Calculations on Ra2Mg2SbPH2 [Pm] with SCAN0 (remark: doubtful: it includes the strain energy of another functional's geometry) yield a ΔH_mix relative to RaMgPH (P3m1) and RaMgSbH (P3m1) of 9.214 meV atom⁻¹.